DFT results

- Fe4Rh4Ni5 (space group P-1), neutral Ni-on-Fe antisite, 26-atom cell: hybrid DFT (HSE06) density of states N(E) averaged over approximately E_F ± 0.4 eV 0.337 states/eV per atom, electron spin polarization in an energy window around E_F -35.19 %, net spin magnetization integrated over the cell 39.92 μB, largest local spin magnetic moment μ_spin 3.527 μB
- monoclinic Ag8Ga3 (space group C2/m): DFT-PBEsol density of states N(E) averaged over approximately E_F ± 0.4 eV 0.282 states/eV per atom
- InGaS3 (space group P61): DFT (LDA) (remark: doubtful: it includes the strain energy of another functional's geometry) enthalpy of formation -0.71 eV/atom
- monoclinic In3GaPAs3 (space group Cm): hybrid DFT (HSE06) unit-cell parameter a 13.95 Å, b lattice parameter 4.207 Å, length of lattice vector c 7.284 Å, mass density 5.282 g/cm³, average nearest-neighbor distance 2.520 Å, β (conventional cell) 99.88 °
- (001) monoclinic Pt5Ni4 surface (space group C2/m), 7.6 Å film: HISS (remark: doubtful) vacuum work function 4.66 eV
- (100) orthorhombic GaAlAs2 surface (space group Imm2), 7.4 Å film: DFT (r2SCAN) specific surface energy 0.31 J/m2
- Ba2ZnBi2 (space group Cmc21), Te substituting for Bi (8-fold site), 1 in 12: DFT-PBEsol calculated energy gap between occupied and unoccupied states 0.000 eV
- trigonal Nb3V4Sn2 (space group P-3m1), point defect Vac(V)⁰ (next to 1 V), 36-atom cell: DFT-PBEsol density of states N(E) averaged over approximately E_F ± 0.4 eV 1.014 states/eV per atom, electron spin polarization in an energy window around E_F -0.87 %, net spin magnetization integrated over the cell 0.603 μB, largest local spin magnetic moment μ_spin 0.287 μB
- B27 YCu, point defect V(Cu)⁰, 32-atom cell, Cu-rich: DFT (r2SCAN) defect formation energy 1.02 eV
- tetragonal ZrPd4Zn5 (space group P4/mmm), point defect V(Zr)⁰, 40-atom cell, from the pure elements: PET-MAD-S 1.6 (machine-learned potential) defect formation energy 1.63 eV
- HfPdIn2 (space group P4/mmm), Ga substituting for In, 1 in 16: DFT (r2SCAN) unit-cell parameter a 3.183 Å, length of lattice vector c 7.575 Å, average distance from the impurity site to the 13 nearest atoms 3.010 Å, relative change in volume per atom -0.964 %
- kesterite-type copper zinc tin selenide, point defect W(Sn), 1 in 5: DFT-PBEsol net spin magnetization integrated over the cell 1.926 μB, largest local spin magnetic moment μ_spin 1.027 μB
- tetragonal zirconium oxide, point defect Ru(Zr), 1 in 16: hybrid DFT (HSE06) calculated largest eigenvalue gap in the neighborhood of the Fermi level 2.416 eV, calculated energy gap between occupied and unoccupied states 2.416 eV, net spin magnetization integrated over the cell 2 μB, largest local spin magnetic moment μ_spin 1.292 μB [measured: undoped ZrO2 (tetragonal, P42/nmc): band gap = 5.8 eV]
- (111) cubic CrRh3 surface (space group Pm-3m), 8.6 Å film: DFT (LDA) (remark: doubtful: it includes the strain energy of another functional's geometry) specific surface energy 2.73 J/m2
- triclinic Pd2BiO4 (space group P-1): r2SCAN+SOC density of states N(E) averaged over approximately E_F ± 0.4 eV 0.214 states/eV per atom
- Fe4PtNi (space group Pmmm), (110) surface, 4.2 Å film: DFT-PBEsol (remark: doubtful) density of states N(E) averaged over approximately E_F ± 0.2 eV 1.065 states/eV per atom, electron spin polarization in an energy window around E_F -72.86 %